DFT-HSE06 predicts that orthorhombic UVC2 (space group Pnma) has a theoretical energy band gap of 0.00 eV.
OFR2 gives Ag2Cu5Al5 (space group P3m1) a mean density of states in a window of roughly ±0.4 eV centred on E_F of 0.327 states/eV per atom.
DFT-PBEsol gives a substitutional selenium impurity at the chlorine site (SeCl) (site 1 of 2) in tetragonal Cs2NbOCl5 (space group I4mm) (site fraction 1/20) a net spin magnetisation per cell of 1 Bohr magnetons and a maximum atom-resolved spin moment of 0.557 Bohr magnetons.
DFT-PBEsol predicts that the (001) surface of Sc6Ru5Co (space group Immm) (20.0 Å film) has a surface energy per unit area of 2.09 J m⁻².
HISS+SOC predicts that tetragonal Ta2Nb (1 0 0) (space group I4/mmm) (slab thickness = 6.6 Å) has a theoretical energy band gap of 0.00 eV.
MACE-MPA-0+D3(BJ) (machine-learned potential) predicts that monoclinic MgZn2InGaO6 (space group Pm) has a bulk modulus of 139 GPa.
r2SCAN-L predicts that a neutral yttrium vacancy defect (VY) in tetragonal LaYRh4Si4 (space group P4/mmm) (40-atom simulation cell) has a mean density of states in a window of roughly ±0.4 eV centred on E_F of 0.466 states/eV per atom.
HSEsol predicts that orthorhombic Fe5Si (0 1 0) (space group Cmmm) (slab thickness = 5.9 Å) has a total magnetic moment per atom of 2.28 μB per atom.
rVV10 gives tetragonal GaAl2P2Sb (space group I-4m2) a theoretical largest spacing between adjacent energy levels near the Fermi level of 1.027 eV and a theoretical energy gap between occupied and unoccupied states of 1.027 eV.
DFT (LDA) predicts that a neutral Na-on-S antisite in Na2SO3 (space group P-3) (36-atom cell) has a net spin magnetisation per cell of 3 Bohr magnetons and a maximum atom-resolved spin moment of 0.969 Bohr magnetons.
DFT-r2SCAN gives hexagonal WNiP (space group P-62m) a theoretical energy band gap of 0.00 eV.
DFT-PBEsol gives Hf substituting for W in Ta2W2Mo (space group R-3m) (1 in 14) a mean density of states in a window of roughly ±0.4 eV centred on E_F of 0.632 states/eV per atom.